bismuth titanate niobate (#107) was studied in DFT-r2SCAN, where its average Bader volume per Bi atom equals 18.1 Å^3, its average Bader volume per Ti atom equals 6.9 Å^3, its average Bader volume per Nb atom equals 8.6 Å^3 and its average Bader volume per O atom equals 12.7 Å^3.

LaRuGa (#12) was studied in DFT-r2SCAN, where its average Bader volume per La atom equals 22.7 Å^3, its average Bader volume per Ru atom equals 21.9 Å^3 and its average Bader volume per Ga atom equals 20.7 Å^3.

Ba2Au7Ga (#115) was studied in DFT-r2SCAN, where its average Bader volume per Ba atom equals 26.2 Å^3, its average Bader volume per Au atom equals 24.6 Å^3 and its average Bader volume per Ga atom equals 18.5 Å^3.

PdCu2Zn2 (Immm) was studied in DFT-r2SCAN, where its average Bader volume per Pd atom equals 16.8 Å^3, its average Bader volume per Cu atom equals 12.2 Å^3 and its average Bader volume per Zn atom equals 11.9 Å^3.

Within DFT-r2SCAN, Co3RuIr12 (P4/mmm) is found to have an average Bader volume per Co atom of 9.3 Å^3, an average Bader volume per Ru atom of 12.2 Å^3 and an average Bader volume per Ir atom of 14.9 Å^3.

Within DFT-r2SCAN, Na2IrTeO6 (R3) is found to have an average Bader volume per Na atom of 8.3 Å^3, an average Bader volume per Ir atom of 12.6 Å^3, an average Bader volume per Te atom of 9.2 Å^3 and an average Bader volume per O atom of 14.7 Å^3.

Within DFT-r2SCAN, CaIr3B2 (#191) is found to have an average Bader volume per Ca atom of 12.0 Å^3, an average Bader volume per Ir atom of 18.1 Å^3 and an average Bader volume per B atom of 6.7 Å^3.

Within DFT-r2SCAN, Zr2Ag2Zn15 (R-3m) is found to have an average Bader volume per Zr atom of 16.7 Å^3, an average Bader volume per Ag atom of 18.2 Å^3 and an average Bader volume per Zn atom of 14.4 Å^3.